DFT results

At the DFT-PBEsol level, cadmium carbodiimide (CdCN2) (space group I-42d, no. 122) (+0.75% biaxial strain parallel to (100)) shows a lowest zone-center optical phonon frequency (negative if imaginary) of 29.93 1/cm.